[RPBE] aluminum arsenide (F-43m), (111)[1-10] shear loading, all other σij = 0 (remark: the same calculation in r2SCAN missed its lab check): ideal shear strength τ_max (first peak of true stress vs. strain) = 6.41 GPa
[r2SCAN ΔSCF on r2SCAN+rVV10 geometries] H/Si(111) (1 ML, one H on each top Si), O atom (bonded to Ru, and to Si of the surface; one of 2 alike) of intact adsorbed RuO4, adsorption density 0.87 nm⁻² (remark: its lab check passed, but had no case like this; at best metastable, as a reacted form is lower; a bond of the surface opens; less sure, as electrons probably drifted into a level that the hole pulls down): EB(O 1s) (adsorbate-free surface E_vac = 0, calibrated to one experimental line) = 535.68 eV